tetragonal SrTiO3 in I4/mcm, Rh on Ti's site, net spin 2 μB at charge +1 and 1 μB at charge 0 by DD-r2SCAN + one-dimensional multiphonon theory with HSE06 coupling (remark: depends on the cell's size; may include a distortion of the host itself; from an extrapolated curve; near or past the s-wave limit, so it only shows fast capture; such values missed their lab check badly, and real capture can be far faster) → hole capture cross section by direct multiphonon emission at room temperature for the defect in charge state 0 1.3e-14 cm²
beta-silicon nitride in P6_3/m, C_Si–Ge_Si complex, net spin 1 μB at charge -1 and 0 μB at charge -2 by HSE06 + one-dimensional multiphonon theory (remark: from an extrapolated curve; other routes probably dominate; such values missed their lab check badly, and real capture can be far faster) → hole capture cross section by direct multiphonon emission at room temperature for the defect in charge state -2 1.7e-19 cm², hole capture cross section by direct multiphonon emission at 150 K for the defect in charge state -2 2e-19 cm², hole capture cross section by direct multiphonon emission at 450 K for the defect in charge state -2 3e-19 cm², direct multiphonon rate coefficient for hole capture at room temperature into the defect with initial charge q = -2 1.9e-12 cm³/s, Ea of the hole-capture cross-section σp(T) around 300 K (initial charge state q = -2) 0.02 eV
4H-silicon carbide, As_Si–v_Si complex, on the quasi-cubic site of Si and the quasi-cubic site of Si, net spin 2 μB at charge -1 and 1 μB at charge -2 by r2SCAN + one-dimensional multiphonon theory with HSE06 coupling (remark: the spin is unsure; from an extrapolated curve; other routes probably dominate; such values missed their lab check badly, and real capture can be far faster) → hole capture cross section by direct multiphonon emission at room temperature for the defect in charge state -2 6.1e-24 cm²
wurtzite gallium nitride in P6_3mc, P_N–Ga_i complex, net spin 0 μB at charge +3 and 1 μB at charge +2, in a metastable form at charge +3 by HSE06 + one-dimensional multiphonon theory (remark: one charge is never the lowest (negative U); from an extrapolated curve; other routes probably dominate; such values missed their lab check badly, and real capture can be far faster) → electron-capture cross section of the +3 charge state at room temperature, direct multiphonon process 6.8e-15 cm², electron-capture cross section of the +3 charge state at 150 K, direct multiphonon process 6.4e-15 cm², electron-capture cross section of the +3 charge state at 450 K, direct multiphonon process 9.5e-15 cm², electron capture coefficient Cn at room temperature by direct multiphonon capture, initial charge state +3 1.8e-07 cm³/s, apparent activation energy for thermally activated electron capture, from σn(T) near 300 K, capture at charge +3 0.01 eV
monoclinic hafnium oxide, Ba_Hf–F_O complex, on the O site with 3 Hf neighbours at a mean 2.08 Å, net spin 1 μB at charge -2 and 0 μB at charge -3 by r2SCAN + one-dimensional multiphonon theory with HSE06 coupling (remark: it has rearranged away from the named sites; one charge is never the lowest (negative U); one charge would lose its carrier to a band; such values missed their lab check badly, and real capture can be far faster) → electron-capture cross section of the -2 charge state at room temperature, direct multiphonon process 1.5e-22 cm²
alpha-alumina, Na_Al defect, net spin 3 μB at charge +1 and 2 μB at charge 0 by HSE06 + one-dimensional multiphonon theory (remark: the spin is unsure; the carrier changes its orbital on the way; from an extrapolated curve; such values missed their lab check badly, and real capture can be far faster) → hole capture cross section by direct multiphonon emission at room temperature for the defect in charge state 0 7.7e-16 cm², hole capture cross section by direct multiphonon emission at 150 K for the defect in charge state 0 1e-15 cm², hole capture cross section by direct multiphonon emission at 450 K for the defect in charge state 0 6.8e-16 cm², direct multiphonon rate coefficient for hole capture at room temperature into the defect with initial charge q = 0 6.2e-09 cm³/s, Ea of the hole-capture cross-section σp(T) around 300 K (initial charge state q = 0) -0.01 eV
germanium-I, C_Ge–P_Ge complex, net spin 0 μB at charge +1 and 1 μB at charge 0 by r2SCAN + one-dimensional multiphonon theory with HSE06 coupling (remark: a lower electronic state was found; the pair isn't bound at some charges; one vibration describes it poorly; other routes probably dominate; such values missed their lab check badly, and real capture can be far faster) → hole capture cross section by direct multiphonon emission at room temperature for the defect in charge state 0 1.1e-19 cm²
wurtzite ZnO in P63mc, vacancy of Zn next to interstitial H, net spin 1 μB at charge 0 and 0 μB at charge -1 by HISS + one-dimensional multiphonon theory with HSE06 coupling (remark: from an extrapolated curve; near or past the s-wave limit, so it only shows fast capture; such values missed their lab check badly, and real capture can be far faster) → hole capture cross section by direct multiphonon emission at room temperature for the defect in charge state -1 7.2e-13 cm²
MgO in Fm-3m, C on O's site, net spin 2 μB at charge 0 and 1 μB at charge -1 by r2SCAN + one-dimensional multiphonon theory with HSE06 coupling (remark: from an extrapolated curve; other routes probably dominate; such values missed their lab check badly, and real capture can be far faster) → electron-capture cross section of the 0 charge state at room temperature, direct multiphonon process 1.8e-24 cm², hole capture cross section by direct multiphonon emission at room temperature for the defect in charge state -1 2e-20 cm²
InGaZnO4 (IGZO) in P2/m, W_In–O_i complex, with its cations ordered, on the In site with 6 O neighbours at a mean 2.19 Å, net spin 1 μB at charge +2 and 0 μB at charge +1, in a metastable form at charge +2 by DD-r2SCAN + one-dimensional multiphonon theory with HSE06 coupling (remark: one charge is never the lowest (negative U); the carrier changes its orbital on the way; other routes probably dominate; such values missed their lab check badly, and real capture can be far faster) → electron-capture cross section of the +2 charge state at room temperature, direct multiphonon process 2.1e-17 cm²
diamond cubic Si in Fd-3m, Au on Si's site next to interstitial vanadium (V, which isn't a vacancy), net spin 2 μB at charge 0 and 3 μB at charge -1 by r2SCAN + one-dimensional multiphonon theory with HSE06 coupling (remark: other routes probably dominate; such values missed their lab check badly, and real capture can be far faster) → electron-capture cross section of the 0 charge state at room temperature, direct multiphonon process 6.6e-17 cm²
alpha-quartz silica, C_Si–H_i complex, net spin 1 μB at charge 0 and 0 μB at charge -1, in a metastable form at charge 0 by r2SCAN + one-dimensional multiphonon theory with HSE06 coupling (remark: one charge is never the lowest (negative U); such values missed their lab check badly, and real capture can be far faster) → electron-capture cross section of the 0 charge state at room temperature, direct multiphonon process 1.6e-14 cm²